Simulation summary

Mn_Ga–In_Ga in wurtzite GaN (space group P63mc) (charge -1, spin 5/2, about Cs symmetry, nucleus: Mn with 4 N at 2.06 to 2.07 Å, part of the defect and with the most spin) was studied in HSE06 (remark: transition-metal guests' couplings missed their lab check; the orbital term is left out, and may be large), where its ⁵⁵Mn A-tensor principal component (smallest in magnitude) equals -107 MHz, its intermediate-magnitude principal value of the ⁵⁵Mn hyperfine tensor equals -107 MHz, its largest-magnitude principal value of the ⁵⁵Mn hyperfine tensor equals -108 MHz and its ⁵⁵Mn A_iso (core-polarisation contribution) equals -224 MHz.